An O atom (bonded to 1 H at 0.96 Å and 1 Si at 1.61 Å with an angle of 121°; 5.3 Å into the amorphous SiO2 from the interface) in a stack of model structure 3 for the SiO2-on-Si(001) system was studied in HSE06 ΔSCF (remark: atoms' shifts narrowly missed their lab check; one small model of the interface), where its O 1s CLS vs. mean BE inside a-SiO2 equals -0.19 eV.